According to optB88-vdW on rev-vdW-DF2 geometries, an ordered monolayer of the phosphonic acid C11H25O3P (R-PO(OH)2 → RPO3H* + ½ H2, R = undecyl) on adsorbate-free Mo(110) surface (3.58 × 10¹⁴ molecules/cm², 1 per cell) (remark: this kind of calculation missed its lab check; such changes were mostly too negative; noisy by about 0.05 eV) has a change in work function on coating of -1.63 eV. According to binary-encounter-Bethe (BEB) theory on G0W0 levels//ωB97X-D3(BJ), gaseous TeH(NMe2) (name: (dimethylamido)hydridotellurium) (remark: not checked against measurements) has a total electron-impact ionization cross section at 70 eV of 14.4 Å², a total electron-impact ionization cross section at 100 eV of 13.6 Å², a total electron-impact ionization cross section at 200 eV of 10.4 Å², a total electron-impact ionization cross section at 500 eV of 5.91 Å² and a total electron-impact ionization cross section at 1000 eV of 3.54 Å². According to DFT-LDA, Sr:Hf0.5Zr0.5O2 in the antipolar Pbca phase, 3.12 cation% Sr, with compensating V_O on 1.56% of O sites (epitaxial constraint: polar phase (001), biaxial strain +1%, orientation of lowest energy for this phase, 1 SQS, Zr16Hf15SrO63) (remark: not checked against measurements) has an energy relative to the polar Pca21 film of -19.8 meV per formula unit. At the r2SCAN-D4/SMD//B3LYP-D4 level, the aqueous cleavage of the Si-O bond of Si(OH)-O at a bridgehead of the cage Si(OSiH2O)3SiH (a cluster model of SiO2) by water (helped by H3PO4) (3 further explicit waters, etchant at 1 mol/L, associative path) (remark: this method missed its lab check; the change with temperature is unreliable) shows a log10 of the Eyring rate per bond in s⁻¹ (80 °C, 1 mol/L of etchant) of -0.3 and a log10 of the Eyring rate per bond in s⁻¹ (160 °C, 1 mol/L of etchant) of -0.2. At the HISS level, interstitial O near the interface of HfO2/SiO2 on Si(110) (0.4 Å into the Si from interface 1, the upper (110) face of Si against SiO2, bonded to 2 Si at charge 0, bonded to 2 Si at charge -2, Fermi level at the VBM of Si, against O2 molecules) (remark: one site in one model; not checked against measurements) shows a formation energy (charge 0) of -4.00 eV. At the G0W0@ωB97X-D3(BJ)//ωB97X-D3(BJ) level, gaseous InH(OEt) (name: ethoxohydridoindium) (remark: not checked against measurements) shows a binding energy of occupied level 13 (counted from the highest, with levels of like energy grouped) of 23.5 eV, a binding energy of occupied level 14 (counted from the highest, with levels of like energy grouped) of 24.6 eV, a binding energy of occupied level 15 (counted from the highest, with levels of like energy grouped) of 24.7 eV and a binding energy of occupied level 16 (counted from the highest, with levels of like energy grouped) of 29.6 eV. At the LC-ωPBE-D3(BJ)/SMD//B3LYP-D4 level, the aqueous-phase hydrolysis of the Si-O linkage by H3O⁺ in the Si(CH3)(OH)2-OSiH3 cluster representing a low-κ organosilicate dielectric (no extra explicit waters, [etchant] = 1 mol/L, by an associative mechanism) (remark: this method missed its lab check; with so few waters the barrier may be far off) shows a Gibbs energy barrier at 25 °C (largest rise from the reactants or any minimum reached first) of 76.1 kJ/mol and a log10 of the Eyring rate per bond in s⁻¹ (25 °C, 1 mol/L of etchant) of -0.5. At the hybrid DFT (HSE06) level, a substitutional Se impurity at the Si site in zinc blende Si0.5Ge0.5 (an ordered alloy, charge +1, spin 1/2, about Td symmetry, nucleus: Si with 4 Ge at 2.38 to 2.40 Å, 2.38 Å from the atom with the most spin, mean of 12 alike) (remark: the isotropic part lacks core polarization) shows an isotropic ²⁹Si hyperfine coupling a of 4.94 MHz and an axial ²⁹Si hyperfine coupling b (A∥ = a + 2b) of 0.17 MHz. According to r2SCAN+rVV10//rev-vdW-DF2, the BH3/Pt(111) adsorption system (remark: the same calculation in rev-vdW-DF2 missed its lab check on binding energies) has a harmonic free energy of adsorption at 10 Pa (200 °C) of -1.70 eV, a harmonic free energy of adsorption at 10 Pa (300 °C) of -1.46 eV and a harmonic free energy of adsorption at 10 Pa (400 °C) of -1.21 eV. At the HSE06 on r2SCAN geometries level, an O atom (bonded to 2 In and 1 Ga; to 2 In and 2 Ga without the defect; 2.35 Å from the defect) at an O vacancy holding one H (charge -1; as H on metal; the missing O was bonded to 3 Ga; nearest metals Ga at 2.0 Å, Ga at 2.2 Å, Ga at 2.2 Å, Ga at 3.4 Å and In at 3.5 Å) in amorphous In-Ga-O with In:Ga = 1:5 (remark: such values missed their lab check; a learned potential made the glass; it may ionize in a larger cell; metals trap two of the electrons, and in HSE06 such forms are almost never as stable as charge +1) shows a quadrupole coupling C_Q of ¹⁷O of -5.29 MHz. According to HSE06 (relaxed in HSE06), H at an interstitial site in amorphous In-Ga-Zn oxide (In:Ga:Zn = 10:1:1 at. ratio) (model 6 (177 atoms/cell)) (remark: a learned potential made the glass; the activation energy is too high, to judge by measurements) has a long-range migration barrier from the deepest site (charge +1) of 1.27 eV. According to RPBE, a single Cr adatom at an A step (with a square microfacet) of Rh(111) has an energy at the step's foot relative to the terrace of -0.885 eV. At the DD-r2SCAN level, a substitutional Si impurity at the Hf site in ordered Hf0.5Zr0.5O2 (Pc, #7) (total spin moment of 1 μB in the -1 charge state and 0 μB in the -2 charge state) (remark: a lower electronic state was found; the host also self-traps holes; such values missed their lab check) shows an emission width at 0 K (hole capture at charge -2) of 0.62 eV. According to r2SCAN+rVV10, the (11-20) face of 4H-SiC, initially bare, after uptake of 3.7 Cl per square nanometre (1.07 nm² slab cell) (remark: from a provisional projection) has a mean Cl-Si ICOHP (added Cl bonded to 1 Si) of -7.56 eV and a mean Cl-Si bond order ICOBI (added Cl bonded to 1 Si) of 0.87. At the rev-vdW-DF2 level, the reaction ScCp2Cl* → Sc(cyclo[CCHCHCHCH])CpCl* + H* on Al/Sc-terminated Al3Sc(111) precovered with 6.9 CH3 per nm² (2.03 nm² cell) (remark: this method missed its lab check on clean surfaces' barriers; the barrier may be far too high, as the path may not begin at the reactant's lowest pose; the surface itself rearranges; the layer rearranges into a higher form than its reference, and a lower one may exist; it binds differently on the clean surface) shows an energy of the transition state less that on the clean surface, both relative to the gas of 1.87 eV. At the PBE0-D3(BJ)//ωB97X-D3(BJ) level, the gas-phase reaction BCl2I + HI → BClI2 + HCl shows a reaction enthalpy at 298 K of 24.0 kJ/mol. According to RPBE//r2SCAN+rVV10, the reaction WF6 → WF5* + F* (dissociative adsorption) on (0001)-oriented SiO2 in the α-quartz phase with an uncovered, siloxane-bridged surface (A_cell = 1.44 nm²) (remark: r2SCAN+rVV10 missed its lab check on barriers; another bond may react more easily; may be largely strain) has a reverse barrier of 0.13 eV. At the r2SCAN ΔSCF on r2SCAN+rVV10 geometries level, an O atom (in OH; bonded to H, and to Ga of the surface; accepting an H bond from O) of reacted H2O2 (split into OH (on As) and OH (on Ga)) on bare In0.5Ga0.5As (110) substrate (adsorbate coverage of 0.69 per nm²) (remark: not checked against measurements; the alloy is an ordered stand-in; other products may be lower) shows a core-level O 1s binding-energy shift (relative to O bonded to H and O in gaseous H2O2) of -5.23 eV, an initial-state part of the O 1s shift (relative to O bonded to H and O in gaseous H2O2) of -2.07 eV and a final-state (screening) part of the O 1s shift (relative to O bonded to H and O in gaseous H2O2) of -3.16 eV. At the ωB97X-D3(BJ) level, the reactant complex of the gas-phase silylation Sc(N(CH3)2)3 + Si2H6 → Sc(N(CH3)2)2(SiH3) + SiH3N(CH3)2 (singlet) shows a Si-N distance (bond that the reaction forms) of 3.23 Å and a Si-N Mayer bond order (bond that the reaction forms) of 0.04. At the DFT (PBEsol) level, the band of the antisymmetric Ru-O stretch of O bonded to three Ru and Ti (one mode per cell) at the reacting site after the step TiCl4 → TiCl3* + Cl* on Ru(0001) with a (2×2) O adlayer at quarter-monolayer coverage in hcp hollows (1.0 nm² per periodic cell) (remark: such values missed their lab check in r2SCAN+rVV10; the product may have lower forms) shows a harmonic wavenumber of 331 cm-1. According to r2SCAN with semicore states, an O atom (bonded to 4 Zn at 1.92 to 2.12 Å) in amorphous Ga-Zn oxide (Ga:Zn = 1:5) (defect-free, quenched sample 3) (remark: such values missed their lab check; a learned potential made the glass) has a quadrupole coupling C_Q of ¹⁷O of 3.62 MHz. At the DFT (r2SCAN) level, a Sc monovacancy in cubic scandia (Ia-3, #206) (6-fold O-coordinated Sc site, mean distance 2.12 Å, total magnetic moment 1 μB for q = +2 and 0 μB for q = +1) (remark: the same atoms are lower as another defect; the spin is unsure; may be a broken-symmetry spin state; from an extrapolated curve; such barriers missed their lab check, and real ones can be far lower) shows a classical capture barrier from the configuration-coordinate curves (hole capture at charge +1) of 0.18 eV and a Marcus capture barrier (hole capture at charge +1) of 0.18 eV. At the RPBE on rescaled r2SCAN geometries level, a freestanding [100]-oriented nanowire, 1.65 nm in diameter, of tetragonal niobium arsenide (NbAs) (I41md, #109) (42 atoms per unit cell, composition Nb21As21) (remark: partly reconstructed from the ideal cut; its moments gain little, and may vanish with more k-points) shows a density of states at the Fermi level of 0.599 states/(eV atom). At the rev-vdW-DF2 level, CH3CCH/Ni2Al3(10-11) (Al-terminated) shows a zero-point energy change on adsorption of 0.03 eV, a net Bader charge on the adsorbate of -2.45 e, a work function change on adsorption (one adsorbate per 1.21 nm²) of 0.07 eV and a highest harmonic wavenumber of the adsorbate of 2955 cm-1.